Computed values

- GaAl<sub>2</sub>P<sub>2</sub>Sb in I-4m2, +3% biaxial strain in the (001) plane, other dimensions held: DD-r2SCANH calculated direct band gap 1.781 eV